## B<sub>6</sub>P [R-3m]
DFT-r2SCAN results
magnetic moment per atom: 0.00 μ_B/atom